When Sr3PbSe4 [P4/mmm] (-0.5% biaxial strain in the (001) plane) is calculated with GGA-PBEsol, the total energy per atom referenced to zero strain is 0.583 meV per atom and the mean in-plane stress (negative in compression) is -0.644 GPa. When ordered In$_{0.25}$Al$_{0.75}$Sb [Pmm2, No. 25] (uniaxial strain ε = +1.6% along [100]) is calculated with r2SCAN+D4, the total energy per atom referenced to zero strain is 1.883 meV per atom and the uniaxial stress (+ tensile, − compressive) is 1.229 GPa. We ran PET-MAD-S 1.6 (machine-learned potential) on Zn$_{2}$MgSrGe$_{2}$ [P-3m1, No. 164] (under biaxial strain of -1.6% in the (0001) plane) and found that its total energy per atom referenced to zero strain is 4.766 meV per atom and its mean in-plane stress (negative in compression) is -2.420 GPa. When Li$_{3}$N [Pm-3m, No. 221] (uniaxial strain ε = -1.5% along [001]) is calculated with DFT-LDA, the total energy per atom referenced to zero strain is 1.260 meV per atom and the uniaxial stress (+ tensile, − compressive) is -1.929 GPa. We ran r2SCAN+D3(BJ) on layered hexagonal MoMgN$_{2}$ (under biaxial strain of +4.5% in the (10-10) plane) and found that its total energy per atom referenced to zero strain is 65.85 meV per atom and its mean in-plane stress (negative in compression) is 22.61 GPa. We ran GGA-PBEsol on Ba2CaWO6 [C2/m] (-1% uniaxial strain along [001]) and found that its total energy per atom referenced to zero strain is 0.744 meV per atom and its uniaxial stress (+ tensile, − compressive) is -1.635 GPa. When L21 SnCo$_{2}$Mn (under biaxial strain of -1.5% in the (001) plane) is calculated with PET-OMat-S (machine-learned potential), the total energy per atom referenced to zero strain is 4.236 meV per atom and the mean in-plane stress (negative in compression) is -3.322 GPa. We ran GGA-PBEsol on scheelite-type ScVO4 [I41/a] (+0.75% biaxial strain in the (001) plane) and found that its total energy per atom referenced to zero strain is 1.201 meV per atom and its mean in-plane stress (negative in compression) is 2.462 GPa. When SnHg$_{2}$SiAs$_{4}$ [I-4, No. 82] (under biaxial strain of -1% in the (001) plane) is calculated with Hartree-Fock+SOC, the total energy per atom referenced to zero strain is 1.973 meV per atom and the mean in-plane stress (negative in compression) is -1.147 GPa. We ran SevenNet-0 (machine-learned potential) on HgZn4S5 [I-4] (+1.6% biaxial strain in the (001) plane) and found that its total energy per atom referenced to zero strain is 2.393 meV per atom and its mean in-plane stress (negative in compression) is 1.103 GPa. We ran r²SCAN on SnAg$_{2}$GeBr$_{6}$ [R3, No. 146] (-4.5% strain along [0001], no Poisson relaxation) and found that its total energy per atom referenced to zero strain is 2.976 meV per atom and its uniaxial stress (+ tensile, − compressive) is -0.683 GPa. When BiIn$_{2}$LaTe$_{4}$ [P2/m, No. 10] (under biaxial strain of +2.4% in the (001) plane) is calculated with GGA-PBEsol, the total energy per atom referenced to zero strain is 4.467 meV per atom and the mean in-plane stress (negative in compression) is 0.897 GPa. We ran PET-OMat-S (machine-learned potential) on Al$_{2}$SrO$_{4}$ [C2, No. 5] (under biaxial strain of +1.5% in the (010) plane) and found that its total energy per atom referenced to zero strain is 2.780 meV per atom and its mean in-plane stress (negative in compression) is 2.027 GPa. We ran r²SCAN on Tl3VO4 [Imm2] (-1.5% uniaxial strain along [100]) and found that its total energy per atom referenced to zero strain is 0.765 meV per atom and its uniaxial stress (+ tensile, − compressive) is -0.827 GPa. We ran GGA-PBEsol on Sn$_{2}$Cd$_{2}$AsSb$_{3}$ [C2, No. 5] (+3% strain along [100], no Poisson relaxation) and found that its total energy per atom referenced to zero strain is 6.085 meV per atom and its uniaxial stress (+ tensile, − compressive) is 1.964 GPa. We ran GGA-PBEsol on GaAlN2 [Pmmn] (-3% biaxial strain in the (100) plane) and found that its total energy per atom referenced to zero strain is 32.56 meV per atom and its mean in-plane stress (negative in compression) is -20.46 GPa. We ran r2SCAN+rVV10 on GeSi7 [P-4m2] (-4.5% uniaxial strain along [001]) and found that its total energy per atom referenced to zero strain is 16.22 meV per atom and its uniaxial stress (+ tensile, − compressive) is -5.480 GPa. When wurtzite ZnO [P63mc] (+3% shear strain between [1-100] and [11-20]) is calculated with r²SCAN, the total energy per atom referenced to zero strain is 1.346 meV per atom and the shearing stress is 1.219 GPa. We ran r2SCAN+D3(BJ)-ATM on NbKO$_{3}$ [Amm2, No. 38] (under biaxial strain of +0.8% in the (010) plane) and found that its total energy per atom referenced to zero strain is 1.737 meV per atom and its mean in-plane stress (negative in compression) is 2.674 GPa. When Cd$_{3}$Mg$_{3}$Se$_{2}$Te$_{4}$ [P3m1, No. 156] ((0001) in-plane biaxial strain of +1%, no out-of-plane cell relaxation) is calculated with DFT-LDA, the total energy per atom referenced to zero strain is 1.894 meV per atom and the mean in-plane stress (negative in compression) is 0.963 GPa. When tetragonal GeO$_{2}$ (uniaxial strain ε = -1% along [001]) is calculated with AM05, the total energy per atom referenced to zero strain is 1.306 meV per atom and the uniaxial stress (+ tensile, − compressive) is -4.317 GPa. When L12 AgPt$_{3}$ (uniaxial strain ε = -1% along [110]) is calculated with PET-OMat-S (machine-learned potential), the total energy per atom referenced to zero strain is 0.872 meV per atom and the uniaxial stress (+ tensile, − compressive) is -1.789 GPa. When AlCdSbSe [R3m, No. 160] ((0001) in-plane biaxial strain of -3%, no out-of-plane cell relaxation) is calculated with MS2, the total energy per atom referenced to zero strain is 21.85 meV per atom and the mean in-plane stress (negative in compression) is -4.284 GPa. When VPd2 [Immm] (-2.4% uniaxial strain along [001], other dimensions held) is calculated with MEAM (force field), the total energy per atom referenced to zero strain is 9.606 meV per atom and the uniaxial stress (+ tensile, − compressive) is -9.322 GPa.